Simulation summary

(11-20) surface of α-AlF<sub>3</sub>, ligand transfer F* + AlCl(CH3)2 → Cl* + AlF(CH3)2, which hands Cl to a top Al atom (originally bonded to 5 F), surface area of 1.39 nm² per cell; HSE06-D3(BJ)//r2SCAN+rVV10 (remark: r2SCAN+rVV10 missed its lab check on barriers; a higher saddle may lie on the way; a lower path may exist); activation barrier relative to the adsorbed state 0.18 eV; transition-state energy vs. reactants at infinite separation -1.74 eV; reverse activation energy from the adsorbed products 0.22 eV
H-terminated Ge(110) (one H per surface Ge atom), etch step (*Ge)(*GeH)2GeCl + HF(g) → (*Ge)(*GeH)GeClF + *GeH2 (HF breaking the Ge-Ge chain bond), simulation cell of 1.36 nm²; HSE06-D3(BJ)//r2SCAN+rVV10 (remark: r2SCAN+rVV10 missed its lab check on barriers); activation barrier relative to the adsorbed reactants 2.60 eV; relative TS energy (separated reactants = 0) 2.32 eV; ΔE‡_rev 1.23 eV
α-cristobalite SiO<sub>2</sub>(101) surface with 4.9 single silanols/nm², etch step (*CH2)SiF(CH3)2 + HCl(g) → *CH3 + SiClF(CH3)2(g) (HCl breaking the last Si-C back bond), simulation cell of 1.63 nm²; rev-vdW-DF2//r2SCAN+rVV10 (remark: r2SCAN+rVV10 missed its lab check on barriers); activation barrier relative to the adsorbed reactants 1.68 eV; relative TS energy (separated reactants = 0) 1.30 eV; reverse activation energy relative to the adsorbed products 2.34 eV
amorphous Si3N4 with 4.3 NH2 and 4.3 NH per nm², etch step (*N)3Si(NH2) + HF(g) + H2O(g) → (*N)2SiF(NH2) + *NH + H2O(g) (HF breaking the Si-N back bond, with H2O as the proton's relay), at the Si that starts bonded to N at 1.72, N at 1.75, N at 1.77 and N at 1.77 Å, whose 1.77 Å bond breaks, 1.16 nm² cell; r2SCAN+rVV10 (remark: this method missed its lab check on barriers; a higher saddle may lie on the way; a lower path may exist; a proton is already shared or passed in the adsorbed state; its edge-sharing tetrahedra may be unusually reactive; one patch of a glass that a learned potential made; one site of one small amorphous model; the surface is metastable, as it has a lower form); activation barrier relative to the adsorbed reactants 1.93 eV
otherwise hydrogen-terminated Si(110) surface, reaction SnCl3* + H* → SnCl2* + HCl(g) (elimination from an adsorbed fragment; the group's Cl leaves with the other site's H, and its Sn atom bonds to that site) at two bonded surface atoms (Ge-SnCl3 and Ge-H), in-plane supercell area of 1.25 nm²; HSE06-D3(BJ)//r2SCAN+rVV10 with a CCSD(T) cluster correction (remark: not checked against measurements; no saddle was found); activation energy E<sub>a</sub> 2.15 eV; largest energy rise from any state to any later state along the reaction coordinate, including product desorption 2.15 eV
(2×1)-reconstructed Si(100) carrying one Cl on every dimer atom, etch step F(g) → F (on its neighbour Si), with the surface's Si-Si (the named bond) parted (the first reaction of F• near the Si-Si dimer bond of (*Si)2(*SiCl)SiCl), surface area of 1.18 nm² per cell; rev-vdW-DF2//r2SCAN+rVV10 (remark: r2SCAN+rVV10 missed its lab check on barriers; a barrierless path may exist; a lower path may exist; another bond may react more easily; its electronic state is in doubt; semilocal DFT tends to lower or remove radicals' barriers; the etchant has already bound at the start; the saddle may be that of another motion); activation energy referenced to the starting configuration of the path 0.21 eV; transition-state energy vs. reactants at infinite separation -2.86 eV; highest overall barrier between any state and a later state on the energy profile 0.21 eV
clean MgO(100), etch step SF4(g) → F (on 1 Mg) + SF3 (on 2 Mg and 1 O), with the surface's Mg-O parted (SF4 breaking its S-F bond), simulation cell of 1.41 nm²; RPBE//r2SCAN+rVV10 (remark: not checked against measurements; a barrierless path may exist; the path starts from an adduct; the saddle covers only a later part of the step); activation barrier relative to the adsorbed reactants 0.54 eV; relative TS energy (separated reactants = 0) 0.17 eV
SnF<sub>4</sub> (001), ligand transfer F* + AlCl(CH3)2 → CH3* + AlFCl(CH3), which hands CH3 to a top Sn atom (originally bonded to 6 F), surface area of 1.65 nm² per cell; r2SCAN+rVV10 (remark: this method missed its lab check on barriers; a higher saddle may lie on the way; the barrier may be largely the molecule's release from another site); activation barrier relative to the adsorbed state 0.57 eV; transition-state energy vs. reactants at infinite separation -0.35 eV; reverse activation energy from the adsorbed products 2.68 eV; maximum energy climb along the path through desorption, from any state to a later one 1.20 eV